r²SCAN predicts that orthorhombic Rb5AlO4 (space group Pbca, No. 61) has a volume per atom of 22 Å^3/atom.

r²SCAN gives orthorhombic ThIrSb3 (space group Pbcm, No. 57) a volume per atom of 25 Å^3/atom.